Computed values

With CCSD(T)//PBE0-D3(BJ), we obtain for the gas-phase reaction WCp2H2 → WCpH2 + Cp (remark: not checked against measurements; a ground state's spin is unsure) a bond dissociation enthalpy at 298 K of 551.1 kJ/mol.